formula, case, theory, remark, "core-level Zr 3d5/2 binding energy (from the vacuum level of the adsorbate-free surface, calibrated to one measured line) [eV]"
bare monoclinic ZrO2(-111), "surface Zr atom (bonded to 6 O, and to F of the adsorbate; 0.9 Å below the adsorbate-free surface's top heavy atom; one of 3 alike) beside reacted WF6 (split into F5W (on O and Zr) and F (on Zr)), coverage 0.75 per nm²", PBEsol ΔSCF on r²SCAN+rVV10 geometries, "its lab check passed, but had no case like this; its calibration, in a metal, may not carry over; other products may be lower; less sure for a transition metal in a compound", 186.67